Computed values

Q: What does r2SCAN+rVV10 give for the KZnSb(11-24) surface in P6_3/mmc (terminated by KZnSb over KZnSb)?
A: The outer atoms move out from slab middle (Zn) is -0.47 Å, the outer atoms move out from slab middle (Sb) is 0.28 Å and the outer atoms move out from slab middle (K) is 0.19 Å.

Q: What does r2SCAN with HSE06 band edges give for Li on Zn's site in Mg2Zn3SeS4 in I-4m2 (site 4e at 0 0 0.41, in the growth that favours it most)?
A: The formation energy with Fermi level in mid gap is 0.09 eV.

Task: estimate the r2SCAN with HSE06 band edges result for Si on Al's site in In3AlO6 in R-3 (site 3a at 0 0 0) (remark: further charges may be stable).
Answer: transition level above valence band (+1/0) 3.31 eV and transition level below conduction band (+1/0) 0.03 eV

Task: estimate the HSE result for a substitutional vanadium impurity at the hafnium site in Hf3GeO8 in I-42m (crystallographic site 4d, (x, y, z) = (0, 0.5, 0.25)).
Answer: transition level above valence band (+1/0) 2.02 eV, transition level below conduction band (+1/0) 4.36 eV, transition level above valence band (0/-1) 2.74 eV, transition level below conduction band (0/-1) 3.64 eV, transition level above valence band (-1/-2) 4.91 eV and transition level below conduction band (-1/-2) 1.48 eV

Task: estimate the r²SCAN result for nitrogen at a substitutional site complexed with selenium at a substitutional site (N(Si)–Se(Si)) in Si.
Answer: binding energy (positive if they attract) (N_Si(0) + Se_Si(+1) → N_Si–Se_Si(+1)) 2.38 eV and binding energy (positive if they attract) (N_Si(0) + Se_Si(0) → N_Si–Se_Si(0)) 2.25 eV

Q: What does r2SCAN+rVV10 give for a random alloy of Hf0.111Zr0.889Se2 in P-3m1?
A: The mean nearest neighbour distances (Hf–Se) is 2.67 Å and the mean nearest neighbour distances (Zr–Se) is 2.69 Å.

Q: What does r²SCAN give for the (110) surface of δ′-LiAl3 in Pm-3m (ending in half a plane of Al over LiAl)?
A: The tensile surface stress averaged over directions is 0.9 N/m.

Q: What does r²SCAN give for IrF3 in R-3c?
A: The cohesive energy with spin-orbit coupling is 3.82 eV/atom.

Task: estimate the r2SCAN+rVV10 result for Sr2N in P-3m1.
Answer: computed layer band gap 0.00 eV

Q: What does r²SCAN give for the DyAu3Al7(10-11) surface in R-3c (terminated by AuAl over Dy)?
A: The work function is 4.01 eV.

Q: What does HSE give for a substitutional nitrogen impurity at the oxygen site (N(O)) in pyrochlore La2Hf2O7 (on the 8a site, fractional coordinates 0.12, 0.12, 0.12)?
A: The transition level above valence band (+3/+2) is 0.48 eV and the transition level below conduction band (+3/+2) is 5.51 eV.

Task: estimate the r²SCAN result for the (01-18) surface of Ba2Mg(BO3)2 in R-3m (ending in 2 O over B).
Answer: surface energy 0.65 J/m2

Q: What does r2SCAN with HSE06 band edges give for a vacancy on the nitrogen sublattice (V(N)) in ordered Ga0.25Al0.75N in Pm (on the 1a site, fractional coordinates 0.88, 0, 0.34) (remark: further charges may be stable)?
A: The transition level above valence band (0/-1) is 4.47 eV and the transition level below conduction band (0/-1) is 0.46 eV.

Task: estimate the r²SCAN result for a substitutional germanium impurity at the lanthanum site complexed with the hydrogen interstitial (Ge(La)–H(i)) in hexagonal La2O3 (remark: the host may rearrange around Ge_La–H_i(0)).
Answer: binding energy (positive if they attract) (Ge_La(+1) + H_i(-1) → Ge_La–H_i(0)) 0.98 eV

Task: estimate the r²SCAN result for the Bi2O2Te(101) surface in I4/mmm (terminated by Bi over O).
Answer: tensile surface stress averaged over directions -0.2 N/m

Q: What does HSE give for the BiI3-type FeCl3(10-14) surface (terminated by Cl over FeCl2, from the bulk band edges)?
A: The electron affinity is 5.86 eV.